crystal  symmetry  system  functional  remark  on-site IFC of C (softest axis) [eV/Å²]  middle eigenvalue of the on-site force-constant matrix of C [eV/Å²]  maximum principal value of the onsite force-constant tensor Φ_ii of the carbon atom [eV/Å²]
wurtzite InN  P63mc  C on In's site, charge +1, C relaxed off the site  DFT-HSE06  from a small supercell, whose images affect the defect strongly; rough, as an atom is too loosely held to be harmonic  21.0  33.6  37.8